According to r²SCAN+rVV10 with HSE06 band edges, H at an interstitial site in hexagonal BN (remark: such peaks were too low in GaN) has an emission peak energy for radiative electron capture in charge state 0 of 1.92 eV.

According to LC-ωPBE-D3(BJ)/SMD//B3LYP-D4, the aqueous-phase reaction in which peroxyacetic acid oxidizes the Ge-Ge bond of the germanium model cluster GeF3-GeH3 (3 more waters included explicitly, 1 mol dm⁻³ etchant, oxidation proceeds stepwise) (remark: this method missed its lab check; in ωB97M-V/SMD it lies below a neighboring minimum, so is no barrier from that side) has a ΔG of TS2 vs. separated reactants (H transfer, 25 °C) of 34.4 kJ mol⁻¹.

According to HSE06 hybrid DFT, an O atom (bonded to 2 Si at 1.61 to 1.63 Å with an angle of 167°; 1.6 Å from the defect's centre; 0.4 Å into the amorphous SiO2 from the interface) at a Si dangling bond (backed by one Ge, one O and one Si) (charge 0; spin moment 1 μB; 0.7 Å into the Si0.5Ge0.5 from the interface) in a stack of SiO2 on Si0.5Ge0.5(001) strained to Si (remark: one small model of the interface; the alloy is an ordered stand-in) has a ground-state intrinsic atomic orbital (IAO) charge on the oxygen atom of -0.90 e.

According to transition-state theory on r²SCAN+rVV10, the reaction HfCl4 → HfCl3* + Cl* at a full inhibitor layer of butanethiol (bound by BuSH → C4H9S* + H*; 4.4 per nm²) on bare NiSi(010), in the setting Pnma, whose b is the shortest axis (1.13 nm² cell, gas at 10 Pa) (remark: not checked against measurements; from a constrained structure, not a true saddle; other bonds change too; the product can fall back, so it assumes a further step that takes 1 s; the slab has a lower form; with estimated vibrations) has a log10(net TOF / s⁻¹) at 150 °C, without competing reactions of -16.4, a log10(net TOF / s⁻¹) at 250 °C, without competing reactions of -15.8 and a log10(net TOF / s⁻¹) at 350 °C, without competing reactions of -15.4.

At the r²SCAN+rVV10 + transition-state theory with a kT/h prefactor level, V_O near the SiO2/Al0.25Ga0.75N interface on the polar faces of Al0.25Ga0.75N (1.0 Å into the amorphous SiO2 from interface 1, the metal face, (0001), of Al0.25Ga0.75N against SiO2, total charge 0, reaction: the O vacancy + H2 → 2 H on its cations) (remark: one path at one site in one model; not checked against measurements) shows a base-10 logarithm of the reverse rate constant (s⁻¹) including zero-point energy at 125 °C of -2.7 and a base-10 logarithm of the reverse rate constant (s⁻¹) including zero-point energy at 400 °C of 3.9.

At the LAK level, an oxygen vacancy in a Ti3AlC(001)/a-HfO2/Ti3AlC(001) electrode stack (site in the amorphous HfO2 film with 4 Hf bonds, 3.8 Å from the electrode's outermost plane at interface 1, 7.2×10¹³ cm⁻²) (remark: one site in one model; only its sign was checked against measurements) shows a ΔSBH for electrons (positive = increase in effective work function) of 0.03 eV.

According to B2GP-PLYP-D3(BJ)//ωB97X-D3(BJ), ion-pair production in the gas phase (e + C2Cl4 → CCl2CCl⁺ + Cl⁻ + e) (parent molecule: tetrachloroethylene) (remark: not checked against measurements) has a 0 K thermochemical limit for the reaction of 8.99 eV.

At the r2SCAN meta-GGA level, an O atom (bonded to 1 In and 2 Ga; to 1 In and 3 Ga without the defect; 3.52 Å from the defect) at interstitial H (charge -1; as a hydroxyl; nearest metals Ga at 2.5 Å, Ga at 2.6 Å, Zn at 2.6 Å, In at 2.8 Å and Ga at 2.8 Å) in amorphous 1:2:1 indium-gallium-zinc oxide (remark: such values missed their lab check; a learned potential made the glass; it may ionize in a larger cell; metals trap two of the electrons, and in HSE06 such forms are almost never as stable as charge +1) shows a ¹⁷O QCC (C_Q) of 5.04 MHz and an asymmetry parameter of the nuclear quadrupole interaction of 0.16.

At the r2SCAN meta-GGA level, a Li dopant on an In site in zinc-blende InP (lowest-energy configuration for each charge state) shows a relaxation volume ΔV_rel of the -1 charge state, Fermi energy at the valence band edge of -8.3 Å^3, a defect relaxation volume in charge state -1 at E_F = E_CBM of -22.0 Å^3, a rate of change of the formation energy with equibiaxial tensile strain in (001), charge -1, Fermi level at the top of the valence band of 32 meV/%, a rate of change of the formation energy with uniaxial-stress tensile strain along [110], q = -1, Fermi energy at the valence band edge, lowest value over orientations of -2 meV/% and a max ∂E_form/∂ε for [110] uniaxial stress, tension positive, maximum taken over orientations, charge state q = -1, ε_F = VBM of 34 meV/%.

According to r²SCAN + Landauer transport, the Σ43 (761)[-111] symmetric tilt grain boundary in fcc Rh (remark: this method missed its lab check; a lower structure may exist; may depend on the cell's size) has an area-normalized resistance of 0.277 fΩ m², a R̄ of 39.1 % and a G/A (Landauer) of 1.413 ×10¹⁵ S/m².

At the r²SCAN+rVV10 level, the reaction P-O + NH3 → P-NH2 + H-O of one molecule with one P-O bond in phosphosilicate glass with one P to eight Si (modelled as Si32P4O74) (lowest found in a search over such bonds) (remark: this method missed its lab check on reaction energies; the glass is a bond-switching model) shows an energy of reaction from the separated gas molecule and glass, negative when energetically favored of -0.55 eV.

According to r2SCAN meta-GGA, an O vacancy in amorphous In-Ga-Zn oxide (In:Ga:Zn = 2:1:3) (mean over samples) (remark: a learned potential made the glass; not checked against measurements) has a long-range migration barrier from the lowest-energy site, charge state +2 of 1.36 eV.